First-principles data

We ran r2SCAN on cubic calcium scandate in Fd-3m and found that its field gradient Vzz (Ca) is 0.00 ×10²¹ V/m², its field gradient Vzz (Sc) is -3.42 ×10²¹ V/m², its field gradient's asymmetry (Sc) is 0.00, its quadrupole coupling size (Sc) is 18.2 MHz, its highest NQR line (Sc) is 3.89 MHz and its field gradient Vzz (O) is -1.81 ×10²¹ V/m².
We ran r2SCAN on orthorhombic Pd5PtSn2 in Pbam and found that its field gradient Vzz (Sn) is 0.20 ×10²¹ V/m² and its field gradient's asymmetry (Sn) is 0.39.
We ran r²SCAN+rVV10 on Cs13Nb2In6As10 in P-1 and found that its field gradient Vzz (Nb) is -2.28 ×10²¹ V/m², its field gradient's asymmetry (Nb) is 0.28, its quadrupole coupling size (Nb) is 17.7 MHz and its highest NQR line (Nb) is 2.92 MHz.
We ran r2SCAN on rhombohedral Sr2Rh3Sn in R-3m and found that its field gradient Vzz (Sn) is -12.1 ×10²¹ V/m² and its field gradient's asymmetry (Sn) is 0.00.
We ran r²SCAN+U on CdUF6 in Fm-3m and found that its field gradient Vzz (Cd) is -0.26 ×10²¹ V/m², its field gradient's asymmetry (Cd) is 0.00, its field gradient Vzz (F) is 6.66 ×10²¹ V/m² and its field gradient's asymmetry (F) is 0.07.
When rhombohedral CsScTeSe in R3m is calculated with r²SCAN+rVV10, the field gradient Vzz (Cs) is -17.0 ×10²¹ V/m², the field gradient's asymmetry (Cs) is 0.00, the quadrupole coupling size (Cs) is 1.41 MHz, the highest NQR line (Cs) is 0.303 MHz, the field gradient Vzz (Sc) is 0.125 ×10²¹ V/m² and the field gradient's asymmetry (Sc) is 0.00.
We ran r²SCAN+rVV10 on orthorhombic C3H9Cl3GaSb in Pnma and found that its field gradient Vzz (Ga) is -1.70 ×10²¹ V/m², its field gradient's asymmetry (Ga) is 0.90, its quadrupole coupling size (Ga) is 7.03 MHz, its highest NQR line (Ga) is 3.96 MHz, its field gradient Vzz (Sb) is -9.61 ×10²¹ V/m² and its field gradient's asymmetry (Sb) is 0.17.
We ran r²SCAN+U on Cu2Te2O5Br2 in P-4 and found that its field gradient Vzz (Br) is 24.6 ×10²¹ V/m², its field gradient's asymmetry (Br) is 0.42, its quadrupole coupling size (Br) is 184 MHz and its highest NQR line (Br) is 94.6 MHz.
We ran r2SCAN on orthorhombic YIr2Al4 in Pnma and found that its field gradient Vzz (Y) is 5.66 ×10²¹ V/m² and its field gradient's asymmetry (Y) is 0.14.
When tetragonal MgSnSb2 in I-42d is calculated with r²SCAN+rVV10, the field gradient Vzz (Sb) is -33.4 ×10²¹ V/m², the field gradient's asymmetry (Sb) is 0.66, the quadrupole coupling size (Sb) is 438 MHz and the highest NQR line (Sb) is 123 MHz.
We ran r2SCAN on tetragonal Cu2MgAlSe4 in I-42m and found that its field gradient Vzz (Se) is -9.46 ×10²¹ V/m² and its field gradient's asymmetry (Se) is 0.59.
We ran r2SCAN on orthorhombic ZrCuAg2 in Pmm2 and found that its field gradient Vzz (Zr) is -4.92 ×10²¹ V/m², its field gradient's asymmetry (Zr) is 0.80, its quadrupole coupling size (Zr) is 21.0 MHz, its highest NQR line (Zr) is 5.73 MHz, its field gradient Vzz (Cu) is -0.90 ×10²¹ V/m² and its field gradient's asymmetry (Cu) is 0.18.
When monoclinic La2Ni2In3 in C2/m is calculated with r2SCAN, the field gradient Vzz (La) is 11.2 ×10²¹ V/m², the field gradient's asymmetry (La) is 0.83, the quadrupole coupling size (La) is 56.0 MHz, the highest NQR line (La) is 11.1 MHz, the field gradient Vzz (Ni) is -2.23 ×10²¹ V/m² and the field gradient's asymmetry (Ni) is 0.99.
We ran r2SCAN on tetragonal Ca4AsNSe in I4mm and found that its field gradient Vzz (As) is -4.65 ×10²¹ V/m², its field gradient's asymmetry (As) is 0.00, its quadrupole coupling size (As) is 34.9 MHz, its highest NQR line (As) is 17.5 MHz, its field gradient Vzz (N) is 2.03 ×10²¹ V/m² and its field gradient's asymmetry (N) is 0.00.
We ran r2SCAN on tetragonal V5Zn2 in I4/mmm and found that its field gradient Vzz (Zn) is -2.89 ×10²¹ V/m², its field gradient's asymmetry (Zn) is 0.15, its quadrupole coupling size (Zn) is 8.52 MHz and its highest NQR line (Zn) is 2.54 MHz.
When monoclinic Fr3YS3 in C2/m is calculated with r²SCAN+rVV10, the field gradient Vzz (Y) is 7.91 ×10²¹ V/m² and the field gradient's asymmetry (Y) is 0.38.
When orthorhombic RhPdSi2 in Pmc2_1 is calculated with r2SCAN, the field gradient Vzz (Rh) is 3.79 ×10²¹ V/m², the field gradient's asymmetry (Rh) is 0.47, the field gradient Vzz (Pd) is 5.37 ×10²¹ V/m², the field gradient's asymmetry (Pd) is 0.58, the quadrupole coupling size (Pd) is 85.7 MHz and the highest NQR line (Pd) is 24.3 MHz.
When Sr3GeO5 in P4/ncc is calculated with r2SCAN, the field gradient Vzz (Ge) is -3.02 ×10²¹ V/m², the field gradient's asymmetry (Ge) is 0.00, the quadrupole coupling size (Ge) is 14.3 MHz and the highest NQR line (Ge) is 2.39 MHz.
We ran r²SCAN+U on monoclinic Na3Cr(PO4)2 in C2/m and found that its field gradient Vzz (Cr) is -1.76 ×10²¹ V/m², its field gradient's asymmetry (Cr) is 0.33, its quadrupole coupling size (Cr) is 6.39 MHz, its highest NQR line (Cr) is 3.25 MHz, its field gradient Vzz (P) is -2.16 ×10²¹ V/m² and its field gradient's asymmetry (P) is 0.20.
We ran r2SCAN on As3P in Pmm2 and found that its field gradient Vzz (P) is 2.46 ×10²¹ V/m² and its field gradient's asymmetry (P) is 0.86.
When cubic Ca6PdO8 in Fm-3m is calculated with r2SCAN, the field gradient Vzz (Ca) is 3.20 ×10²¹ V/m², the field gradient's asymmetry (Ca) is 0.55, the quadrupole coupling size (Ca) is 3.16 MHz, the highest NQR line (Ca) is 0.656 MHz and the field gradient Vzz (Pd) is 0.00 ×10²¹ V/m².
When monoclinic BaCu2F6 in C2/m is calculated with r²SCAN+U, the field gradient Vzz (Ba) is -7.92 ×10²¹ V/m², the field gradient's asymmetry (Ba) is 0.50, the quadrupole coupling size (Ba) is 45.2 MHz, the highest NQR line (Ba) is 23.5 MHz, the field gradient Vzz (Cu) is -24.4 ×10²¹ V/m² and the field gradient's asymmetry (Cu) is 0.01.
When VRh3Zn2 in Cmmm is calculated with r2SCAN, the field gradient Vzz (V) is 1.56 ×10²¹ V/m², the field gradient's asymmetry (V) is 0.27, the quadrupole coupling size (V) is 1.97 MHz and the highest NQR line (V) is 0.418 MHz.
When hexagonal V6Ge2P in P-62m is calculated with r2SCAN, the field gradient Vzz (Ge) is 10.1 ×10²¹ V/m², the field gradient's asymmetry (Ge) is 0.00, the quadrupole coupling size (Ge) is 47.8 MHz, the highest NQR line (Ge) is 7.97 MHz, the field gradient Vzz (P) is -1.63 ×10²¹ V/m² and the field gradient's asymmetry (P) is 0.00.
We ran r²SCAN+rVV10 on trigonal CsTlTiCl6 in P312 and found that its field gradient Vzz (Cs) is 0.45 ×10²¹ V/m², its field gradient's asymmetry (Cs) is 0.00, its quadrupole coupling size (Cs) is 0.037 MHz, its highest NQR line (Cs) is 0.008 MHz, its field gradient Vzz (Tl) is 7.90 ×10²¹ V/m² and its field gradient's asymmetry (Tl) is 0.00.
When orthorhombic SrMgAu2 in Pnma is calculated with r2SCAN, the field gradient Vzz (Sr) is -0.72 ×10²¹ V/m², the field gradient's asymmetry (Sr) is 0.30, the quadrupole coupling size (Sr) is 5.34 MHz, the highest NQR line (Sr) is 0.883 MHz, the field gradient Vzz (Mg) is 0.79 ×10²¹ V/m² and the field gradient's asymmetry (Mg) is 0.58.
When triclinic Ca4Al2(CO3)(OH)12·5H2O in P1 is calculated with r²SCAN+rVV10, the field gradient Vzz (C) is 3.00 ×10²¹ V/m² and the field gradient's asymmetry (C) is 0.14.
We ran r2SCAN on hexagonal ZnHf3N2 in P6_3/mmc and found that its field gradient Vzz (Zn) is -10.4 ×10²¹ V/m², its field gradient's asymmetry (Zn) is 0.00, its quadrupole coupling size (Zn) is 30.6 MHz, its highest NQR line (Zn) is 9.19 MHz, its field gradient Vzz (N) is -0.24 ×10²¹ V/m² and its field gradient's asymmetry (N) is 0.00.
When RbCaInF6 in Imma is calculated with r2SCAN, the field gradient Vzz (Rb) is -3.31 ×10²¹ V/m², the field gradient's asymmetry (Rb) is 0.43, the quadrupole coupling size (Rb) is 10.7 MHz, the highest NQR line (Rb) is 5.50 MHz, the field gradient Vzz (Ca) is -3.19 ×10²¹ V/m² and the field gradient's asymmetry (Ca) is 0.54.
When cubic Cs4Mn3SnBr12 in Im-3m is calculated with r²SCAN+U+rVV10, the field gradient Vzz (Cs) is 1.66 ×10²¹ V/m², the field gradient's asymmetry (Cs) is 0.00, the quadrupole coupling size (Cs) is 0.138 MHz, the highest NQR line (Cs) is 0.030 MHz, the field gradient Vzz (Mn) is -2.22 ×10²¹ V/m² and the field gradient's asymmetry (Mn) is 0.00.
When monoclinic Cs2Hg2P2Se6 in C2/m is calculated with r²SCAN+rVV10, the field gradient Vzz (Cs) is 2.95 ×10²¹ V/m², the field gradient's asymmetry (Cs) is 0.45, the quadrupole coupling size (Cs) is 0.244 MHz, the highest NQR line (Cs) is 0.051 MHz, the field gradient Vzz (P) is -1.65 ×10²¹ V/m² and the field gradient's asymmetry (P) is 0.11.
When orthorhombic Ba4GaSbO8 in Cmmm is calculated with r2SCAN, the field gradient Vzz (Ga) is -13.5 ×10²¹ V/m², the field gradient's asymmetry (Ga) is 0.00, the quadrupole coupling size (Ga) is 55.9 MHz, the highest NQR line (Ga) is 28.0 MHz, the field gradient Vzz (Sb) is -4.12 ×10²¹ V/m² and the field gradient's asymmetry (Sb) is 0.04.